Computed values

Sc₁₀Ga₃Bi₃ (P-62m, no. 189)
functional: r2SCAN
main component V_zz of the EFG tensor at Ga: 6.66 ×10²¹ V/m²
gallium electric field gradient (EFG) asymmetry parameter: 0.41
magnitude of e²qQ/h at the Ga site: 27.5 MHz
frequency of the uppermost Ga NQR line: 14.1 MHz
main component V_zz of the EFG tensor at Bi: 27.4 ×10²¹ V/m²
bismuth electric field gradient (EFG) asymmetry parameter: 0.12